DFT results

MACE-MPA-0 (machine-learned potential) predicts that Al2HfO5 (Cmcm) has a ΔE_f of -3.32 eV/atom.

PW91 gives Tl₃AsSe₂S (Cm) (remark: doubtful: it includes the strain energy of another functional's geometry) a ΔE_f of -0.31 eV/atom.

rev-vdW-DF2 predicts that a freestanding sheet of Bi₂SbGaTe₆ (Cm) (1 layer) has a ΔE_f of -0.10 eV/atom.

WC gives Zn₄SnGeSi₂N₈ (P1) a ΔE_f of -0.65 eV/atom.

LDA gives Ta₂S₅ (C2/m) (remark: doubtful: it includes the strain energy of another functional's geometry) a ΔE_f of -0.96 eV/atom.

PBEsol gives RuCoNi₂PtAl₅ (Amm2) (remark: doubtful: it includes the strain energy of another functional's geometry) a ΔE_f of -0.71 eV/atom.

SevenNet-0 (machine-learned potential) gives Hf₃Co₂RuB₃ (Amm2) a ΔE_f of -0.70 eV/atom.

LAK gives BaPCl (Cc) (remark: doubtful: it includes the strain energy of another functional's geometry) a ΔE_f of -1.23 eV/atom.

PET-OMat-S (machine-learned potential) gives NiCuAl (F4̄3m) a ΔE_f of -0.08 eV/atom.

LDA gives Si₂CSn (I4̄2d) a ΔE_f of 0.32 eV/atom.

MACE-MPA-0 (machine-learned potential) predicts that HfZrTa₂O₈ (I4̄) has a ΔE_f of -3.09 eV/atom.

PET-OMat-S (machine-learned potential) gives TiMoFe2 (P4/mmm) a ΔE_f of -0.10 eV/atom.

PBEsol predicts that NiCo₂Si₆ (Immm) has a ΔE_f of -0.56 eV/atom.

revPBE predicts that Fe₂CoPt₃Ni₂ (R3m) (remark: doubtful: it includes the strain energy of another functional's geometry) has a ΔE_f of -0.04 eV/atom.

PBEsol gives beta-Ga2Se3 (Cc) a ΔE_f of -0.56 eV/atom. Experiment gives Ga2Se3 (phase not stated) a formation enthalpy of -406 kJ/mol, or -0.8416 eV/atom.

r²SCAN predicts that Tl₂ClBr (R3̄m) (remark: doubtful: it includes the strain energy of another functional's geometry) has a ΔE_f of -1.10 eV/atom.